Relaxed structures from a DFT study of these cases:
- the reaction C4H9S* → C4H8 + S* + H* at a full inhibitor layer of butanethiol (bound by BuSH + OH* → C4H9S* + H2O; 3.8 per nm²) on a disordered RuO2 layer on Ru(0001), with 3.8 OH per nm² (a model of ruthenium's native oxide)
- the reaction C4H9S* → C4H9* + S* at a full inhibitor layer of butanethiol (bound by BuSH + OH* → C4H9S* + H2O; 3.8 per nm²) on a disordered RuO2 layer on Ru(0001), with 3.8 OH per nm² (a model of ruthenium's native oxide)

They can include metastable forms and reference structures, such as a clean host or a free molecule. Learned potentials proposed many of the starting structures, and made any amorphous part.

A slab (C20H46O29Ru91S6, net moment 2.7 μB), relaxed in r2SCAN+rVV10 with the first 25 atoms held:
192
Lattice="13.485 0 0 -6.7425 11.6784 0 0 0 30" pbc="T T F"
Ru 1.348 0.779 6
Ru 4.045 0.779 6
Ru 6.742 0.779 6
Ru 9.439 0.779 6
Ru 12.136 0.779 6
Ru 0 3.114 6
Ru 2.697 3.114 6
Ru 5.394 3.114 6
Ru 8.091 3.114 6
Ru 10.788 3.114 6
Ru -1.349 5.45 6
Ru 1.348 5.45 6
Ru 4.045 5.45 6
Ru 6.742 5.45 6
Ru 9.439 5.45 6
Ru -2.697 7.786 6
Ru 0 7.786 6
Ru 2.697 7.786 6
Ru 5.394 7.786 6
Ru 8.091 7.786 6
Ru -4.046 10.121 6
Ru -1.349 10.121 6
Ru 1.348 10.121 6
Ru 4.045 10.121 6
Ru 6.742 10.121 6
Ru 1.345 3.894 8.028
Ru 6.737 3.872 8.034
Ru 9.422 3.873 8.023
Ru -2.674 6.229 8.011
Ru -0.021 6.243 8.032
Ru 2.717 6.24 8.045
Ru 5.393 6.235 8.039
Ru 8.084 6.253 8.024
Ru -4.048 8.55 8.038
Ru -1.344 8.57 8.049
Ru 1.352 8.569 8.041
Ru 6.742 8.56 8.026
Ru -5.372 10.918 8.043
Ru -2.706 10.899 8.04
Ru 0.005 1.542 8.063
Ru 8.089 1.535 8.083
Ru 10.778 1.528 8.084
Ru 2.689 1.563 8.085
Ru 5.384 1.564 8.052
Ru -1.359 3.897 8.051
Ru 4.051 3.896 8.051
Ru 4.069 8.589 8.083
Ru -0.015 10.901 8.069
Ru 2.711 10.889 8.094
Ru 5.387 10.91 8.062
Ru 6.766 5.397 10.042
Ru 9.433 5.435 9.99
Ru 1.332 5.518 10.034
Ru 6.822 10.212 10.046
Ru 6.663 0.755 10.149
Ru 8.107 3.038 10.125
Ru 5.388 3.095 10.126
Ru 10.746 3.089 10.065
Ru -0.031 3.17 10.063
Ru 4.082 5.469 10.121
Ru -2.701 7.73 10.072
Ru -0.016 7.787 10.117
Ru 2.757 7.794 10.119
Ru 8.157 7.783 10.145
Ru 1.238 10.029 10.135
Ru -3.993 10.069 10.103
Ru 1.314 0.813 10.175
Ru 12.17 0.833 10.181
Ru 4.035 0.87 10.195
Ru 9.407 0.86 10.239
Ru 2.636 3.159 10.151
Ru -1.308 5.455 10.183
Ru 5.4 7.699 10.173
Ru -1.325 10.11 10.164
Ru 4.238 10.065 10.28
O 2.573 10.726 11.411
O -0.732 4.216 11.723
O -2.731 9.792 11.845
O 8.808 2.124 11.871
O 9.465 5.096 11.869
O 2.124 3.359 12.028
O 6.776 5.091 11.975
O 1.172 5.931 12.034
O 6.5 0.562 12.108
O 12.026 1.143 12.135
O 3.989 1.346 12.112
O 2.889 7.931 12.104
O 1.308 0.959 12.224
O 4.107 5.295 12.246
O 5.522 7.482 12.15
O 8.394 7.599 12.209
Ru 6.798 8.929 12.222
O 5.061 9.978 12.2
Ru -3.91 11.467 12.35
Ru 4.009 3.275 12.438
Ru 6.506 11.372 12.412
Ru -0.319 7.336 12.629
Ru -3.027 7.916 12.64
Ru 1.651 9.363 12.623
Ru -2.221 5.372 12.704
Ru -0.877 10.409 12.805
Ru 7.024 2.306 12.886
O -5.392 10.215 12.89
Ru 0.815 4.357 13.145
O 10.846 3.545 13.233
Ru 8.169 5.757 13.155
Ru 2.69 6.284 13.292
Ru 5.73 6.032 13.379
O 5.482 3.146 13.566
O -1.434 8.571 13.556
O 8.059 3.9 13.802
O -0.596 5.729 13.77
O -3.458 6.386 13.83
O 0.66 10.375 13.837
O 1.243 7.739 13.946
Ru 11.801 1.978 14.016
Ru 9.393 2.463 14.007
O -0.054 2.917 13.968
O 10.27 0.778 14.138
S -2.539 11.335 14.273
H 4.437 10.326 14.5
S 2.629 4.331 14.558
O 7.17 6.528 14.57
S 4.275 7.219 14.75
H -3.658 9.238 14.726
S 13.051 0.091 14.769
H 0.904 7.937 14.83
S 7.487 1.4 14.955
H -2.092 4.933 15.338
C -3.136 9.984 15.34
C 5.133 10.496 15.322
H 5.735 9.591 15.442
H 2.464 10.644 15.707
H 6.842 3.554 15.8
H -2.246 9.505 15.753
H 4.755 2.224 15.877
H -4.917 11.013 15.923
S 10.68 2.723 15.97
H 8.938 5.029 16.052
C 6.848 2.544 16.218
C -2.479 4.49 16.251
H 4.548 5.441 16.345
C 4.223 6.48 16.416
C -4.074 10.516 16.41
H 2.975 9.236 16.626
C 2.964 10.333 16.629
C 4.391 10.878 16.602
H 11.073 0.287 16.678
C 5.472 2.106 16.695
H -3.532 6.281 16.719
H 3.173 6.475 16.725
H 8.47 8.6 16.715
C 9.761 5.203 16.753
H 5.49 1.037 16.943
H 7.58 2.506 17.032
H -1.677 4.503 16.998
H -3.559 11.28 17.003
H 6.132 7.2 17.091
H 4.824 8.353 17.267
C -4.583 9.402 17.327
C 5.079 7.296 17.373
H 2.891 2.699 17.507
H 4.954 10.546 17.483
H 5.056 3.968 17.679
H -2.695 8.369 17.681
H 8.896 0.26 17.827
H 1.151 10.485 17.822
C 2.182 10.845 17.831
C 5.008 2.9 17.911
H 7.221 5.034 17.872
H -5.402 9.802 17.933
H 9.298 3.702 18.23
C 9.346 4.795 18.161
C -3.502 8.841 18.245
C 3.591 2.536 18.33
C 8.003 5.391 18.545
H 8.026 6.48 18.46
H 3.526 1.484 18.62
H 5.705 2.74 18.742
C 4.87 6.895 18.831
H 2.64 10.531 18.774
H 10.119 5.109 18.872
H -3.903 8.09 18.927
H -3.06 9.637 18.851
H 5.226 5.873 18.993
H 3.795 6.883 19.047
H 3.259 3.136 19.18
H 7.714 5.137 19.567
H 6.641 7.9 19.583
H 5.168 8.862 19.686
C 5.569 7.851 19.788
H 5.442 7.544 20.828
